First-principles data

[r²SCAN with semicore states] amorphous InGaZnO4 of low density (5.53 g/cm³), Zn atom (bonded to 4 O at 1.91 to 2.06 Å), defect-free, quenched sample 4 (remark: such values missed their lab check; a learned potential made the glass): quadrupole coupling C_Q of ⁶⁷Zn = -9.1 MHz
[r²SCAN+rVV10] OH-terminated α-cristobalite SiO2(101) with 4.9 single Si-OH groups per nm², band of the skeletal bend at CH bonded to two C and Hf (the lower in wavenumber of 2 such; 2 modes per cell) at the reacting site after the step O-H* + Hf(MeCp)2Me(OMe) → O-Hf(MeCp)2(OMe)* + CH4, cell area 1.6 nm² (remark: such values missed their lab check in r2SCAN+rVV10; the product may have lower forms): harmonic wavenumber of the band's lowest mode = 617 cm-1, harmonic wavenumber of the band's highest mode = 627 cm-1
[r²SCAN on r²SCAN+rVV10 geometries] a free-standing (100) film of 6 cation layers cut from polar orthorhombic (Pca21) HfO2, polar axis c, at +1.5% biaxial strain, bare (remark: not checked against measurements): energy of the equally strained crystal that it was cut from relative to the bulk monoclinic (P21/c) phase without strain = 76.3 meV per cation
[r²SCAN+rVV10//rev-vdW-DF2] RuH(PF3)3 adsorbate on Ru(0001) (remark: the same calculation in rev-vdW-DF2 missed its lab check; some starts fell apart, so it may be short-lived): formation energy (against Ru(s), HF(g), PH3(g) and H2(g)) = -9.20 eV
[HSE06 on r²SCAN geometries] Si (Fd-3m), ordered Ti-for-Si substitution (1 per 16 Si sites), charge-neutral Si15Ti cell with F-43m symmetry, under [111] uniaxial tensile stress, remaining stresses zero (remark: on a coarse k-mesh that may miss the band edges): band gap (from the highest filled to the lowest empty level, so zero if the guest adds carriers, at r2SCAN's highest stress) = 0.00 eV
[RPBE//rev-vdW-DF2] BHOC(CH3)(CHC(CH3)(O))(ads) on Mo(321) (remark: the same calculation in rev-vdW-DF2 missed its lab check): formation energy (against BH3(g), H2O(g), CH4(g) and H2(g)) = 2.82 eV